First-principles data

- Au3CuIn2, (110) film, thickness of about 8 Å, with substitution of the outermost In by Sn: LDA workfunction 4.80 eV
- Nb2VCN2 [I4/mmm]: r²SCAN lattice parameter a 3.061 Å, c 13.33 Å, ρ 7.361 g/cc, mean NN distance 2.097 Å, shortest nearest-neighbor distance 2.023 Å
- InGaAl2O6 [#146]: MACE-MPA-0 (machine-learned potential) VRH shear modulus G 94.74 GPa, Hill-averaged Young's modulus 244.7 GPa, maximum zone-centre phonon frequency ω_max of the modelled cell 665.8 cm-1, enthalpy of mixing ΔH_mix from the R32 end members GaAlO3 and InAlO3 4.377 meV atom⁻¹, Poisson's ratio from the Hill-averaged bulk and shear moduli 0.291, speed of sound (longitudinal, polycrystalline) 7.628 km/s
- Sn2PtS3Se3 [#8], sheet, layer count 2: rVV10 (remark: doubtful) ionisation energy 5.79 eV